MoO2 [Fm-3m] by r²SCAN+U → calculated lowest direct bandgap 3.31 eV
trigonal CsHgGa2I8 [P-3, trigonal] by r²SCAN+rVV10 → calculated lowest direct bandgap 0.36 eV, calculated band gap in the presence of spin-orbit coupling 0.15 eV
triclinic BaAsSe2F [P-1, triclinic] by HSE → calculated lowest direct bandgap 2.30 eV, calculated band gap in the presence of spin-orbit coupling 2.10 eV
monoclinic K3Tl2RhO6 [C2/m, monoclinic] by HSE → calculated lowest direct bandgap 2.03 eV, calculated band gap in the presence of spin-orbit coupling 1.81 eV, calculated direct band gap with SOC 2.04 eV